RPBE run on alpha-cristobalite silica (P4₁2₁2, #92) (remark: doubtful: it includes the strain energy of another functional's geometry) finished: energy relative to the C2221 structure = -0.17 meV/atom